normal-density amorphous SiO2 generated by bond switching, reaction Si-O + HF → Si-F + H-O of one molecule with one Si-O bond, site selected as typical, Si–O distance 1.63 Å, first shell of 4 O for the attacked Si and 2 Si for the leaving O, Si–O–Si = 130° by PBE0-D3(BJ) on r2SCAN+rVV10 geometries (remark: the glass is a bond-switching model) -> theoretical supercell bandgap at the Γ point prior to insertion of the molecule 8.31 eV, theoretical cell bandgap at the Γ point with the molecule adjacent, prior to reaction 8.29 eV, theoretical gamma-point energy gap of the simulation cell at the TS geometry 8.24 eV, theoretical band gap Eg of the simulation cell (Γ point, product) 8.26 eV
the gas-phase dissociative ionization e⁻ + TiF4(NCMe) → TiF4⁺ + MeCN + 2 e⁻, NCMe: acetonitrile by B2GP-PLYP-D3(BJ)//ωB97X-D3(BJ) (remark: not checked against measurements) -> thermochemical threshold at 0 K 14.96 eV
bare W(110), H2O adsorbed on a full inhibitor layer of trimethoxy(propyl)silane (bound by Si(nPr)(OMe)3 → SiC5H13O2* + CH2O* + ½ H2; 2.0 per nm²), 1.48 nm² cell by r2SCAN+rVV10 (remark: the reference surface relaxed to a lower form) -> shortest adsorbate–surface O–W distance (O of the adsorbate, W of the surface) 2.24 Å, shortest adsorbate–surface H–O distance (H of the adsorbate, O of the surface) 1.74 Å, net QTAIM (Bader) charge of the adsorbed species -0.01 e
the reaction Zn(C2H5)2F* → Zn(C2H5)F* + C2H5* on Mo(110) by r2SCAN+rVV10//rev-vdW-DF2 (remark: the same calculation in rev-vdW-DF2 missed its lab check; a bond is so stretched that an adsorbate may be little more than its pieces; only an estimate, as no saddle converged) -> intrinsic activation energy of the surface step, from the adsorbed reactant 0.08 eV
C54-titanium disilicide, Zr at the Ti position (Zr_Ti) by PBEsol (remark: not checked against measurements) -> defect relaxation volume 7.7 Å3, dE_f/dε for biaxial strain in the (001) plane, tension positive -118 meV/%, ∂E_form/∂ε for [100] uniaxial loading with free lateral relaxation, tensile strain positive -57 meV/%
unsupported (001) nanosheet comprising 6 cationic layers of m-ZrO2 (P21/c), adsorbate density 1 H2O/27 Å² on each face by LDA on r2SCAN+rVV10 geometries (remark: not checked against measurements) -> energy above the monoclinic bulk (space group P21/c), with H2O referenced to the free molecule at 0 K 99.6 meV per cation
anatase-type TiO2 doped with 1 Ti-site Y and 1 O-site Cl per 8 formula units, configuration: lowest energy found, stress: zero, space group: Cm, axes: ideal anatase with a ≤ b by PBEsol on r2SCAN+rVV10 geometries (remark: not checked against measurements; functionals give different space groups) -> mean Born effective charge Z*aa of O -2.83 e, site-averaged b-axis Born effective charge of oxygen -2.99 e, mean oxygen Born dynamical charge along c -2.81 e, mean Born effective charge Z*aa of Cl -2.05 e, site-averaged b-axis Born effective charge of chlorine -0.51 e, mean chlorine Born dynamical charge along c -0.72 e
V_Ge center in the near-interface region of SiO2-on-Si0.75Ge0.25(001) with Si0.75Ge0.25 strained in plane to Si, in the Si0.75Ge0.25, 6.3 Å away from interface 1, site bonded to 1 germanium and 3 silicon atoms by HSE06 (remark: one site in one model; one charge is only metastable; a nearby site is lower; a lower state of another sort isn't counted; this method missed its lab check) -> E(+1/0) − EV, with EV of Si0.75Ge0.25 -0.06 eV, energy from the +1/0 defect transition level up to the Si0.75Ge0.25 CBM 0.98 eV, defect level (+1/0) above EV of a-SiO2 3.66 eV, Ec − E(+1/0), amorphous SiO2 3.81 eV